A 2D slab of PbO was studied in LDA, where its formation enthalpy equals -1.34 eV per atom.
HfTiN2 (P-6m2) ((11-20) in-plane biaxial strain of -3%) was studied in PBEsol, where its volume equals 9.9 Å^3/atom.